α-V₂Mg₂O₇, oxygen monovacancy (v_O), site 4e at 0.25 0.14 0.68 by r2SCAN with HSE06 band edges (remark: further charges may be stable) => zero phonon line (hole capture at charge +1) 2.49 eV, relaxation energy (hole capture at charge +1) 0.78 eV, mean phonon energy (hole capture at charge +1) 82 meV, lower bound on the Huang Rhys factor (hole capture at charge +1) 9.5, classical barrier to nonradiative capture (hole capture at charge +1) 0.93 eV, emission peak if radiative (hole capture at charge +1) 1.70 eV